Simulation summary

At the HSE06 with spin–orbit coupling level, holes in LiSrSb [Pnma] shows a S (600 K, doping 1e+18 cm⁻³) of 457 μV/K, a S (600 K, doping 1e+19 cm⁻³) of 268 μV/K and a S (600 K, doping 1e+20 cm⁻³) of 122 μV/K.
At the HSE06 with spin–orbit coupling level, BaAuScSe$_{3}$ [P2$_{1}$/m, no. 11] shows an intrinsic conductivity per unit relaxation time (σ/τ) along the best-conducting principal axis at T = 600 K of 0.0022 ×10¹⁸ per Ω m s, an intrinsic conductivity per unit relaxation time (σ/τ) along the best-conducting principal axis at T = 900 K of 0.060 ×10¹⁸ per Ω m s, an undoped σ/τ along the second-best conducting axis at 600 K of 0.0013 ×10¹⁸ per Ω m s, an undoped σ/τ along the second-best conducting axis at 900 K of 0.037 ×10¹⁸ per Ω m s, a σ$_{3}$/τ (undoped, 600 K) of 0.00021 ×10¹⁸ per Ω m s and a σ$_{3}$/τ (undoped, 900 K) of 0.0048 ×10¹⁸ per Ω m s.
According to r2SCAN+U, SrNi$_{3}$(CO$_{3}$)$_{4}$ [R32, no. 155] (evaluated at temperature T = 300 K) has a lattice thermal conductivity (k$_{L}$) of 2.7 W/m-K, a k$_{L}$ (no isotope scattering) of 2.7 W/m-K, a κ$_{L}$ at 100 nm grain size of 2.4 W/m-K, a lattice thermal diffusivity (D$_{lat}$) of 1.1 mm²/s, a ρc_v of 2.51 MJ/(m³ K) and a heat-capacity-weighted phonon–phonon linewidth in per cent of frequency of 2.4.
At the DFT (r2SCAN) level, SrZrTeO$_{6}$ [P312, no. 149] (evaluated at temperature T = 300 K) shows a κ$_{L}$ along a of 6.0 W/m-K, a b-axis lattice thermal conductivity of 6.0 W/m-K and a lattice thermal conductivity along [001] of 3.4 W/m-K.
At the hybrid DFT (HSE06) level, O 1s core-level photoemission in Zr$_{3}$SiO$_{8}$ [I$\bar{4}$2m, no. 121] shows an E$_{B}$ referred to the valence-band maximum (VBM) of 526.78 eV.
At the DFT (r2SCAN) level, Sr$_{3}$FeN$_{3}$ [P6$_{3}$/m, no. 176] (remark: may be too low, without LO-TO splitting) shows a highest lattice vibrational frequency of 760 cm-1.
At the HSE06 with spin–orbit coupling level, conduction electrons in Y$_{2}$Cl$_{3}$ [C2/m, no. 12] shows a S (900 K, doping 1e+18 cm⁻³) of -671 μV/K, a S (900 K, doping 1e+19 cm⁻³) of -581 μV/K, a S (900 K, doping 1e+20 cm⁻³) of -386 μV/K and a S (900 K, doping 1e+21 cm⁻³) of -194 μV/K.
According to r2SCAN+U, Cs2CoF6 [Fm-3m] has an average second-order on-site IFC of Cs atoms of 34 N/m, an average second-order on-site IFC of Co atoms of 724 N/m and an average second-order on-site IFC of F atoms of 135 N/m.